crystal & symmetry & case & method & remark & defect formation enthalpy ΔHf [eV] \\
\hline
Sn2GeSi & P3m1 & neutral Sn vacancy (next to 1 Ge and 3 Si), under -0.75% of biaxial strain in the (0001) plane, 36-atom cell, from the pure elements & PBEsol & doubtful: it includes the strain energy of another functional's geometry & 1.8 \\